Simulation summary

Compound & Space group & Case & Theory & Remark & Result \\
\hline
GeP & - & 2D form & HSE & - & ionization potential 6.07 eV \\
trigonal CdZnSSe (11-20) & No. 156 & 4.1 Å film & GGA-PBEsol & - & E_vac − E_CBM 3.69 eV \\
NiFe & Pmma & (001) surface, 4.3 Å film & r²SCAN & - & work function φ 4.68 eV \\
trigonal HfTiSe2Te2 & No. 156 & - & DFT-LDA & doubtful & D(E) averaged from about 0.4 eV below to about 0.4 eV above E_F 0.327 states/eV per atom \\
CoFe & - & thin (110)-oriented layer, about 10 Å thick & GGA-PBEsol & - & net spin moment 2.22 μB per atom \\
BiSb3Se3Te3 & Pm & sheet, 2 layers & HSE06@PBE & doubtful & ionization potential 4.76 eV \\
Co2NiSi6 & P-3m1 & Mn substituting for Co, 12.5% Mn & GGA-PBEsol & - & D(E) averaged from about 0.4 eV below to about 0.4 eV above E_F 0.316 states/eV per atom; spin polarization near E_F -1.05 % \\
SnGeSi6C8 & Cm & - & GGA-PBE & - & formation energy referenced to the R3m phases of SnSi3C4 and GeSi3C4 1.263 meV/atom; orientationally averaged effective hole mass (harmonic average) 0.546 m_e \\
rhombohedral RuRh (11-20) & No. 166 & 6.7 Å film & GGA-PBE & - & work function φ 4.18 eV \\
Zr2S3Te & - & 2D form & GGA-PBEsol & - & a-axis lattice constant 3.670 Å; b lattice parameter 6.395 Å; average nearest-neighbor distance 2.591 Å; distance between the outermost atomic planes 3.352 Å; mean bond length at the Te site for 3-fold coordination 2.906 Å \\
rhombohedral Sn2Ge5Si & No. 160 & neutral Ge on the Sn site (next to 4 Ge), 32-atom cell & r2SCAN+rVV10 & - & D(E) averaged from about 0.4 eV below to about 0.4 eV above E_F 0.059 states/eV per atom \\
marcasite-type RuAs2 & - & neutral native As interstitial, 24-atom cell, Ru-rich & SevenNet-0 (machine-learned potential) & - & formation enthalpy 2.29 eV \\